Computed values

We ran r2SCAN on SnZn₃Ag₄Ba₂ [#115] and found that its field gradient Vzz (Ba) is -1.26 ×10²¹ V/m², its field gradient's asymmetry (Ba) is 0.60, its quadrupole coupling size (Ba) is 7.18 MHz, its highest NQR line (Ba) is 3.80 MHz, its field gradient Vzz (Sn) is -11.0 ×10²¹ V/m² and its field gradient's asymmetry (Sn) is 0.00.